Computed values

compound, symmetry, case, functional, result
zinc indium gallium oxide Zn4InGaO7, P63/mmc, (0001) plane strained biaxially by -1.2%, PBEsol, energy difference ΔE with respect to the unstrained lattice 2.895 meV per atom; avg. in-plane stress (+ = tension) -3.347 GPa
ordered CuIn0.5Al0.5S2, I-42m, -, HSE12s, calculated Eg (direct) 2.071 eV
magnesium molybdenum chloride MgMoCl6, R-3, -, LDA, electronic DOS in a window of about ±0.2 eV centered on the Fermi energy 0.565 states/eV per atom; spin polarization near the Fermi level 99.99 %; largest atomic spin magnetic moment 1.515 μ_B
nickel boride Ni2B, I4/mcm, at 3 GPa, r2SCAN, change in cell volume -1.056 %